First-principles data

r2SCAN meta-GGA gives tetragonal Tl3SiF7 (space group P4/mbm) an effective mass of electrons of 0.47 m_0.